Calculated properties

We ran r2SCAN on In3PAs2 [Cm] and found that its total energy with respect to the Pm configuration with 44% unlike-atom pairs is 1.885 meV per atom.